Relaxed structures from a DFT study of HCOOH adsorbed on Mo(321) precovered with 1.2 C6H6 per nm²

They can include metastable forms and reference structures, such as a clean host or a free molecule. Learned potentials proposed many of the starting structures, and made any amorphous part.

A slab (C13H14Mo99O2), relaxed in rev-vdW-DF2 with the first 45 atoms held:
128
Lattice="13.6343 0 0 -5.9991 12.2436 0 0 0 25" pbc="T T F"
Mo 0 0 6
Mo 2.363 1.36 6
Mo 4.727 2.721 6
Mo 7.09 4.081 6
Mo 9.453 5.442 6
Mo -1.818 6.802 6
Mo 0.545 8.162 6
Mo 2.909 9.523 6
Mo 5.272 10.883 6
Mo 9.271 0.291 6.841
Mo 11.635 1.652 6.841
Mo 0.364 3.012 6.841
Mo 2.727 4.373 6.841
Mo 5.09 5.733 6.841
Mo 7.453 7.093 6.841
Mo -3.818 8.454 6.841
Mo -1.454 9.814 6.841
Mo 0.909 11.175 6.841
Mo 4.908 0.583 7.683
Mo 7.272 1.943 7.683
Mo 9.635 3.304 7.683
Mo -1.636 4.664 7.683
Mo 0.727 6.025 7.683
Mo 3.09 7.385 7.683
Mo 5.454 8.745 7.683
Mo 7.817 10.106 7.683
Mo -3.454 11.466 7.683
Mo 0.545 0.875 8.525
Mo 2.909 2.235 8.525
Mo 5.272 3.595 8.525
Mo 7.635 4.956 8.525
Mo 9.998 6.316 8.525
Mo -1.272 7.677 8.525
Mo 1.091 9.037 8.525
Mo 3.454 10.397 8.525
Mo 5.817 11.758 8.525
Mo 9.817 1.166 9.366
Mo 12.18 2.526 9.366
Mo 0.909 3.887 9.366
Mo 3.272 5.247 9.366
Mo 5.636 6.608 9.366
Mo 7.999 7.968 9.366
Mo -3.272 9.328 9.366
Mo -0.909 10.689 9.366
Mo 1.454 12.049 9.366
Mo 3.09 0.111 10.222
Mo 5.454 1.475 10.212
Mo 7.818 2.839 10.203
Mo 10.183 4.203 10.219
Mo -1.081 5.551 10.217
Mo 1.28 6.918 10.213
Mo 3.636 8.276 10.226
Mo 5.99 9.646 10.213
Mo -5.278 10.998 10.21
Mo 1.114 1.768 11.039
Mo 3.47 3.129 11.038
Mo 1.665 9.939 11.043
Mo 4.014 11.299 11.043
Mo 12.374 0.416 11.089
Mo 5.835 4.497 11.086
Mo 8.213 5.865 11.065
Mo -3.058 7.224 11.07
Mo -0.688 8.584 11.068
Mo 8.009 0.691 11.866
Mo 10.366 2.071 11.924
Mo -0.9 3.415 11.881
Mo 1.479 4.767 11.876
Mo 3.835 6.141 11.93
Mo 6.202 7.521 11.901
Mo 8.54 8.863 11.857
Mo -2.735 10.205 11.874
Mo -0.372 11.569 11.89
Mo 3.685 0.935 12.754
Mo 6 2.347 12.763
Mo 8.385 3.73 12.776
Mo 10.782 5.055 12.795
Mo -0.508 6.41 12.757
Mo 1.838 7.83 12.771
Mo 4.208 9.137 12.761
Mo 6.539 10.505 12.766
Mo -4.699 11.86 12.757
Mo 12.9 1.281 13.451
Mo 1.639 2.677 13.537
Mo 6.372 5.342 13.479
Mo 8.715 6.726 13.461
Mo -2.565 8.063 13.455
Mo -0.24 9.441 13.457
Mo 2.186 10.874 13.532
Mo 3.99 3.909 13.63
Mo 4.521 12.101 13.63
Mo 1.962 5.773 14.249
Mo 4.427 6.952 14.244
Mo 6.746 8.334 14.232
Mo 6.243 0.154 14.304
Mo 8.489 1.691 14.256
Mo 10.976 2.883 14.264
Mo -0.312 4.21 14.324
Mo -4.566 9.747 14.283
Mo -2.151 11.1 14.365
C 2.841 2.918 15.646
C 3.369 11.114 15.648
H -5.019 11.747 15.837
H 3.116 1.883 15.871
C 1.407 3.251 15.852
C 3.878 3.912 15.859
H 3.657 10.081 15.857
C 1.93 11.429 15.851
C 4.398 12.113 15.867
C 9.983 1.253 16.108
C 3.475 5.296 16.104
C 7.587 0.58 16.227
H 4.852 3.579 16.23
C 1.074 4.651 16.212
C -3.511 10.476 16.17
H 5.369 11.782 16.247
O -4.917 10.86 16.268
O -2.612 11.475 16.29
H 0.845 2.469 16.374
H 1.372 10.635 16.358
C 8.629 1.546 16.473
H 10.767 1.948 16.479
C 2.126 5.608 16.46
H 4.266 5.985 16.467
H 6.638 0.748 16.765
H 0.13 4.832 16.753
H 8.385 2.501 16.945
H 1.892 6.56 16.941
H -3.386 9.635 16.869

A slab (C13H14Mo99O2), relaxed in rev-vdW-DF2 with the first 45 atoms held:
128
Lattice="13.6343 0 0 -5.9991 12.2436 0 0 0 25" pbc="T T F"
Mo 0 0 6
Mo 2.363 1.36 6
Mo 4.727 2.721 6
Mo 7.09 4.081 6
Mo 9.453 5.442 6
Mo -1.818 6.802 6
Mo 0.545 8.162 6
Mo 2.909 9.523 6
Mo 5.272 10.883 6
Mo 9.271 0.291 6.841
Mo 11.635 1.652 6.841
Mo 0.364 3.012 6.841
Mo 2.727 4.373 6.841
Mo 5.09 5.733 6.841
Mo 7.453 7.093 6.841
Mo -3.818 8.454 6.841
Mo -1.454 9.814 6.841
Mo 0.909 11.175 6.841
Mo 4.908 0.583 7.683
Mo 7.272 1.943 7.683
Mo 9.635 3.304 7.683
Mo -1.636 4.664 7.683
Mo 0.727 6.025 7.683
Mo 3.09 7.385 7.683
Mo 5.454 8.745 7.683
Mo 7.817 10.106 7.683
Mo -3.454 11.466 7.683
Mo 0.545 0.875 8.525
Mo 2.909 2.235 8.525
Mo 5.272 3.595 8.525
Mo 7.635 4.956 8.525
Mo 9.998 6.316 8.525
Mo -1.272 7.677 8.525
Mo 1.091 9.037 8.525
Mo 3.454 10.397 8.525
Mo 5.817 11.758 8.525
Mo 9.817 1.166 9.366
Mo 12.18 2.526 9.366
Mo 0.909 3.887 9.366
Mo 3.272 5.247 9.366
Mo 5.636 6.608 9.366
Mo 7.999 7.968 9.366
Mo -3.272 9.328 9.366
Mo -0.909 10.689 9.366
Mo 1.454 12.049 9.366
Mo 3.089 0.117 10.204
Mo 5.456 1.482 10.218
Mo 7.825 2.83 10.217
Mo 10.187 4.194 10.212
Mo -1.088 5.552 10.226
Mo 1.261 6.924 10.21
Mo 3.634 8.274 10.214
Mo 6 9.633 10.23
Mo -5.273 10.998 10.211
Mo 12.378 0.408 11.042
Mo -3.06 7.214 11.039
Mo -0.712 8.576 11.043
Mo 4.024 11.29 11.04
Mo 1.107 1.773 11.086
Mo 3.483 3.14 11.062
Mo 5.85 4.504 11.071
Mo 8.219 5.867 11.067
Mo 1.645 9.939 11.086
Mo 3.809 6.138 11.843
Mo 8.006 0.693 11.881
Mo 10.387 2.045 11.875
Mo -0.892 3.421 11.932
Mo 1.476 4.797 11.897
Mo 6.174 7.489 11.928
Mo 8.551 8.854 11.873
Mo -2.717 10.214 11.867
Mo -0.363 11.595 11.92
Mo 3.654 1.006 12.776
Mo 6.047 2.324 12.793
Mo 8.391 3.69 12.758
Mo 10.748 5.105 12.768
Mo -0.516 6.411 12.759
Mo 1.827 7.778 12.771
Mo 4.179 9.131 12.754
Mo 6.592 10.454 12.763
Mo -4.729 11.862 12.772
Mo 2.168 10.808 13.443
Mo 1.647 2.623 13.478
Mo 3.987 4.011 13.464
Mo 6.338 5.295 13.451
Mo 8.674 6.725 13.459
Mo -2.548 8.146 13.529
Mo 4.545 12.208 13.544
Mo 12.898 1.185 13.63
Mo -0.213 9.379 13.618
Mo 10.868 3.057 14.246
Mo -0.291 4.233 14.243
Mo 6.239 0.163 14.258
Mo 8.592 1.497 14.325
Mo 2.031 5.63 14.257
Mo 4.297 7.028 14.34
Mo 6.778 8.349 14.302
Mo -4.508 9.647 14.32
Mo -2.242 11.2 14.256
H 3.929 9.866 15.378
C -1.341 8.369 15.636
C 11.741 0.225 15.657
H -1.054 7.333 15.835
C -2.779 8.684 15.847
C 10.306 0.553 15.862
C 12.776 1.222 15.861
O 5.527 7.804 15.883
C -0.309 9.364 15.855
H 6.019 11.437 15.892
C -1.263 2.607 16.103
C -0.723 10.745 16.106
H 0.116 0.892 16.236
C 9.972 1.954 16.214
C 4.188 8.139 16.21
H 0.674 9.038 16.21
C -3.12 10.077 16.227
O 3.892 9.486 16.302
H -3.335 7.889 16.354
H 3.754 12.014 16.393
C 11.02 2.915 16.46
H -0.475 3.298 16.469
C -2.075 11.041 16.47
H 0.063 11.438 16.473
H 9.025 2.139 16.749
H -4.063 10.243 16.774
H 10.781 3.871 16.932
H -2.313 11.994 16.949
H 3.897 7.642 17.145

A slab (C13H14Mo99O2), relaxed in rev-vdW-DF2 with the first 45 atoms held:
128
Lattice="13.6343 0 0 -5.9991 12.2436 0 0 0 25" pbc="T T F"
Mo 0 0 6
Mo 2.363 1.36 6
Mo 4.727 2.721 6
Mo 7.09 4.081 6
Mo 9.453 5.442 6
Mo -1.818 6.802 6
Mo 0.545 8.162 6
Mo 2.909 9.523 6
Mo 5.272 10.883 6
Mo 9.271 0.291 6.841
Mo 11.635 1.652 6.841
Mo 0.364 3.012 6.841
Mo 2.727 4.373 6.841
Mo 5.09 5.733 6.841
Mo 7.453 7.093 6.841
Mo -3.818 8.454 6.841
Mo -1.454 9.814 6.841
Mo 0.909 11.175 6.841
Mo 4.908 0.583 7.683
Mo 7.272 1.943 7.683
Mo 9.635 3.304 7.683
Mo -1.636 4.664 7.683
Mo 0.727 6.025 7.683
Mo 3.09 7.385 7.683
Mo 5.454 8.745 7.683
Mo 7.817 10.106 7.683
Mo -3.454 11.466 7.683
Mo 0.545 0.875 8.525
Mo 2.909 2.235 8.525
Mo 5.272 3.595 8.525
Mo 7.635 4.956 8.525
Mo 9.998 6.316 8.525
Mo -1.272 7.677 8.525
Mo 1.091 9.037 8.525
Mo 3.454 10.397 8.525
Mo 5.817 11.758 8.525
Mo 9.817 1.166 9.366
Mo 12.18 2.526 9.366
Mo 0.909 3.887 9.366
Mo 3.272 5.247 9.366
Mo 5.636 6.608 9.366
Mo 7.999 7.968 9.366
Mo -3.272 9.328 9.366
Mo -0.909 10.689 9.366
Mo 1.454 12.049 9.366
Mo 3.087 0.113 10.226
Mo 5.454 1.476 10.209
Mo 7.818 2.841 10.206
Mo 10.182 4.2 10.22
Mo -1.086 5.551 10.217
Mo 1.277 6.918 10.208
Mo 3.634 8.277 10.223
Mo 5.994 9.643 10.21
Mo -5.274 10.991 10.221
Mo 1.11 1.766 11.039
Mo 3.468 3.131 11.037
Mo 1.663 9.937 11.038
Mo 4.025 11.296 11.045
Mo 12.378 0.414 11.093
Mo 5.832 4.496 11.084
Mo 8.211 5.865 11.067
Mo -3.059 7.228 11.065
Mo -0.69 8.582 11.069
Mo 8.011 0.687 11.864
Mo 10.365 2.069 11.927
Mo -0.901 3.412 11.882
Mo 1.471 4.766 11.876
Mo 3.821 6.143 11.924
Mo 6.184 7.507 11.857
Mo 8.549 8.855 11.869
Mo -2.729 10.226 11.915
Mo -0.358 11.576 11.869
Mo 3.679 0.965 12.744
Mo 4.213 9.123 12.749
Mo 5.991 2.35 12.759
Mo 8.374 3.731 12.772
Mo 10.781 5.047 12.787
Mo -0.518 6.41 12.762
Mo 1.834 7.827 12.769
Mo 6.569 10.481 12.792
Mo -4.7 11.865 12.787
Mo 12.898 1.276 13.459
Mo 1.641 2.692 13.537
Mo 6.367 5.392 13.461
Mo 8.723 6.714 13.452
Mo -2.598 8.05 13.471
Mo -0.213 9.424 13.459
Mo 2.186 10.87 13.532
Mo 3.984 3.916 13.624
Mo 4.523 12.093 13.623
Mo 8.461 1.687 14.244
Mo 4.41 6.95 14.23
Mo -2.106 11.069 14.232
Mo 6.203 0.119 14.307
Mo 10.964 2.877 14.261
Mo -0.322 4.21 14.325
Mo 1.938 5.775 14.254
Mo 6.762 8.402 14.307
Mo -4.521 9.732 14.374
C 2.845 2.951 15.638
C 3.381 11.14 15.639
C 1.403 3.256 15.847
C 1.931 11.425 15.845
H 3.139 1.921 15.855
C 3.866 3.96 15.853
H 3.687 10.117 15.875
C 4.386 12.169 15.859
C 9.936 1.306 16.088
C 3.443 5.34 16.103
C 7.563 0.567 16.222
H 4.844 3.639 16.226
C 1.054 4.649 16.221
C 7.915 8.937 16.209
H 6.399 10.216 16.188
O -4.877 9.979 16.338
H 5.339 11.887 16.318
H 0.856 2.458 16.362
O 6.494 9.259 16.4
H 1.395 10.62 16.359
C 8.575 1.56 16.464
H 10.703 2.014 16.472
C 2.088 5.622 16.47
H 4.222 6.037 16.476
H 6.605 0.718 16.749
H 0.104 4.816 16.756
H 8.117 8.064 16.846
H 8.304 2.512 16.925
H 1.835 6.571 16.948

A slab (C13H14Mo99O2), relaxed in rev-vdW-DF2 with the first 45 atoms held:
128
Lattice="13.6343 0 0 -5.9991 12.2436 0 0 0 25" pbc="T T F"
Mo 0 0 6
Mo 2.363 1.36 6
Mo 4.727 2.721 6
Mo 7.09 4.081 6
Mo 9.453 5.442 6
Mo -1.818 6.802 6
Mo 0.545 8.162 6
Mo 2.909 9.523 6
Mo 5.272 10.883 6
Mo 9.271 0.291 6.841
Mo 11.635 1.652 6.841
Mo 0.364 3.012 6.841
Mo 2.727 4.373 6.841
Mo 5.09 5.733 6.841
Mo 7.453 7.093 6.841
Mo -3.818 8.454 6.841
Mo -1.454 9.814 6.841
Mo 0.909 11.175 6.841
Mo 4.908 0.583 7.683
Mo 7.272 1.943 7.683
Mo 9.635 3.304 7.683
Mo -1.636 4.664 7.683
Mo 0.727 6.025 7.683
Mo 3.09 7.385 7.683
Mo 5.454 8.745 7.683
Mo 7.817 10.106 7.683
Mo -3.454 11.466 7.683
Mo 0.545 0.875 8.525
Mo 2.909 2.235 8.525
Mo 5.272 3.595 8.525
Mo 7.635 4.956 8.525
Mo 9.998 6.316 8.525
Mo -1.272 7.677 8.525
Mo 1.091 9.037 8.525
Mo 3.454 10.397 8.525
Mo 5.817 11.758 8.525
Mo 9.817 1.166 9.366
Mo 12.18 2.526 9.366
Mo 0.909 3.887 9.366
Mo 3.272 5.247 9.366
Mo 5.636 6.608 9.366
Mo 7.999 7.968 9.366
Mo -3.272 9.328 9.366
Mo -0.909 10.689 9.366
Mo 1.454 12.049 9.366
Mo 3.097 0.113 10.213
Mo 5.462 1.479 10.21
Mo 7.822 2.841 10.225
Mo 10.178 4.2 10.21
Mo -1.091 5.56 10.223
Mo 1.267 6.909 10.23
Mo 3.632 8.28 10.207
Mo 5.997 9.631 10.211
Mo -5.275 11.005 10.217
Mo -0.702 8.574 11.041
Mo 1.655 9.933 11.035
Mo 12.389 0.414 11.062
Mo 1.115 1.787 11.073
Mo 3.487 3.145 11.072
Mo 5.852 4.505 11.063
Mo 8.189 5.868 11.085
Mo -3.069 7.221 11.073
Mo 4.017 11.298 11.087
Mo 8.013 0.695 11.931
Mo 10.384 2.073 11.899
Mo -0.912 3.422 11.877
Mo 1.443 4.775 11.916
Mo 3.848 6.131 11.869
Mo 6.181 7.512 11.873
Mo 8.538 8.886 11.912
Mo -2.724 10.216 11.869
Mo -0.344 11.568 11.87
Mo 1.862 7.755 12.743
Mo 3.661 0.959 12.755
Mo 6.004 2.366 12.765
Mo 8.381 3.673 12.758
Mo 10.729 5.057 12.753
Mo -0.539 6.452 12.832
Mo 4.176 9.165 12.767
Mo 6.553 10.509 12.79
Mo -4.687 11.85 12.781
Mo -2.597 8.109 13.44
Mo 12.889 1.253 13.475
Mo 1.588 2.587 13.458
Mo 3.937 3.977 13.457
Mo 8.727 6.71 13.539
Mo -0.171 9.515 13.52
Mo 4.551 12.146 13.486
Mo 6.355 5.357 13.602
Mo 2.177 10.708 13.636
Mo 8.592 1.5 14.24
Mo 10.944 2.883 14.229
Mo -4.5 9.737 14.247
Mo 6.132 0.335 14.252
Mo -0.453 4.322 14.309
Mo 2.053 5.635 14.267
Mo 4.312 6.99 14.266
Mo 6.692 8.371 14.29
Mo -2.157 11.012 14.315
C -0.434 6.125 15.515
C 7.973 5.724 15.627
H -0.372 7.213 15.624
C 1.01 9.748 15.64
H 8.873 5.106 15.691
H -2.34 5.809 15.707
C 6.721 5.022 15.81
C -0.433 10.051 15.84
O 0.699 5.424 15.872
H 1.312 8.722 15.872
C 2.032 10.758 15.866
H 6.731 3.956 16.037
C 5.534 5.785 16.021
C 8.069 7.125 16.013
C 1.603 12.134 16.123
O -1.536 5.533 16.219
C 5.596 7.238 16.246
C -0.788 11.445 16.206
H 9.043 7.501 16.343
H 3.002 10.436 16.257
H 4.658 5.242 16.387
C 6.905 7.854 16.424
H -0.983 9.262 16.367
C 6.244 0.173 16.471
H 8.378 0.587 16.503
H -1.742 11.609 16.737
H 4.774 7.69 16.815
H 5.986 1.118 16.956
H 7.01 8.724 17.075
